Calculated properties

Formula & Symmetry & experiment & Functional & Result \\
\hline
S$_2$Se$_2$Y$_3$ & No. 12 & - & r2SCAN+rVV10 & 4d-projected electron count per Y site in the occupied bands 1.9; 4p-projected electron count per Se site in the occupied bands 4.7; normalized first moment of the occupied Se 4p projected density of states about E$_F$ -4.50 eV; 3p-projected electron count per S site in the occupied bands 4.7; normalized first moment of the occupied S 3p projected density of states about E$_F$ -4.30 eV \\
C$_{12}$H$_{14}$N$_4$O$_8$P$_2$ & No. 2 & - & r2SCAN+rVV10 & E above hull 218 meV per atom; cohesive energy of the solid 4.95 eV/atom; mass per unit volume 1.68 g/cm3 \\
GaMgPdY & No. 216 & - & r2SCAN & unscreened free-carrier plasma energy ħω_p 5.60 eV; lowest plasmon energy 12.44 eV; LSPR quality factor −ε′/ε″ (λ = 633 nm) 0.48; solar-weighted absorptance of an optically thick sample 39 %; fraction of daylight transmitted by a 10-nm-thick film 46 %; average interband dielectric loss factor ε″ over the 800–2500 nm band 30 \\
Ag$_2$GaZn$_4$ & No. 12 & - & r2SCAN & enthalpy of formation 0.03 eV/atom \\
MnFeP2 & Pmc21 & - & r2SCAN & 3d-projected electron count per Mn site in the occupied bands 5.9; normalized first moment of the occupied Mn 3d projected density of states about E$_F$ -2.78 eV; 3d-projected electron count per Fe site in the occupied bands 7.0; normalized first moment of the occupied Fe 3d projected density of states about E$_F$ -2.66 eV; 3p-projected electron count per P site in the occupied bands 3.6; normalized first moment of the occupied P 3p projected density of states about E$_F$ -5.14 eV \\
CsLaPo$_2$ & No. 166 & - & r2SCAN+rVV10 & valence-band separation E$_{v1}$ − E$_{v2}$ 0.00 eV \\
Co$_2$CuY & No. 160 & - & r2SCAN & 4d-projected electron count per Y site in the occupied bands 2.1; normalized first moment of the occupied Y 4d projected density of states about E$_F$ -2.23 eV; 3d-projected electron count per Co site in the occupied bands 7.8; normalized first moment of the occupied Co 3d projected density of states about E$_F$ -2.28 eV; 3d-projected electron count per Cu site in the occupied bands 9.7; normalized first moment of the occupied Cu 3d projected density of states about E$_F$ -3.26 eV \\
FeZn8 & I4/mmm & - & r2SCAN & atomic volume 13.6 Å³/atom \\
Cs$_3$F$_2$Pa$_2$Se$_5$ & No. 139 & - & r2SCAN+rVV10 & closest Pa–F contact distance 2.15 angstrom; closest Pa–Se contact distance 2.76 angstrom; closest Cs–F contact distance 2.93 angstrom; closest Cs–Se contact distance 3.57 angstrom \\
Ag$_3$Mg$_2$Sr & No. 191 & - & r2SCAN & L* value 93; CIELAB a* -3; CIELAB b* 15; C* value in CIELAB color space 15 \\
Ga$_3$PtRu$_2$Sc$_3$ & No. 189 & - & r2SCAN & real part of the relative permittivity at 633 nm 2.2; Im(ε) at 633 nm 14 \\
Ba3Ac2PuN6 & C2/m & - & r2SCAN shifted to the HSE06 gap & calculated optical absorption onset relative to E$_g$ 0.01 eV; direct optical absorption onset E$_{onset}$ at 10 μm⁻¹ 1.90 eV; optical absorption coefficient for vertical transitions at a wavelength of 589 nm 12 per μm; limiting efficiency of a 0.5-micrometre-thick solar cell based on the direct absorption spectrum 30.9 % \\
SmZn12 & I4/mmm & - & r2SCAN & stiffness matrix element C$_{11}$ 201 GPa; stiffness matrix element C$_{12}$ 32.6 GPa; stiffness matrix element C$_{13}$ 58.4 GPa; stiffness matrix element C$_{33}$ 149 GPa; stiffness matrix element C$_{44}$ 62.9 GPa; stiffness matrix element C$_{66}$ 52.3 GPa \\
beta-MnO$_2$ & - & bulk modulus = 260 GPa (pyrolusite, isothermal) & r2SCAN+U & calculated dE_g^dir/d ln V -4.33 eV; volume scaling exponent of the magnetic moment 0.50; bulk modulus 249 GPa \\
Ge$_2$IrLaRh & No. 119 & - & r2SCAN & atomic volume 18.7 Å³/atom \\
MnV2Te4 & C2/m & - & r2SCAN & average Bader volume per Mn atom 13.6 Å3; average Bader volume per V atom 12.3 Å3; average Bader volume per Te atom 34.6 Å3 \\
BaF$_{11}$Np$_2$ & No. 72 & - & HSE06 & calculated min. direct gap 0.21 eV \\
Cs3Ag2I2Br3 & I4/mmm & - & r2SCAN+rVV10 shifted to the HSE06 gap & index of refraction at 589 nm for light polarized perpendicular to the c-axis 1.90; refractive index at 589 nm for light polarized along c 1.83 \\
PtSe$_4$Sn & No. 12 & - & r2SCAN+rVV10 & V$_{zz}$ at the Sn nucleus -3.98 ×10²¹ V/m²; Sn-site field-gradient asymmetry parameter 0.75 \\
As$_2$PtSc$_6$Se$_3$ & No. 12 & - & r2SCAN & DOS at E$_F$ with SOC 0.56 per eV per atom \\
La2Mg3Zn2 & C2/m & - & r2SCAN & spectral width of the hyperbolic regime 0.00 eV; average interband dielectric loss factor ε″ over the 800–2500 nm band 43 \\
IrMgSn & No. 62 & - & r2SCAN & average Bader volume per Mg atom 6.8 Å3; average Bader volume per Ir atom 29.2 Å3; average Bader volume per Sn atom 26.0 Å3 \\
GeRb$_2$Zn & No. 63 & - & HSE06 & calculated min. direct gap 0.84 eV; calculated E$_{gap}$ with SO coupling 0.76 eV \\
Ca2PtIn8 & P4/mmm & - & r2SCAN & optical absorption per unit volume of a small spherical particle in water between 400 and 700 nm 13 μm²/μm³; optical absorption per unit volume of a small spherical particle in water between 700 and 1350 nm 2.8 μm²/μm³ \\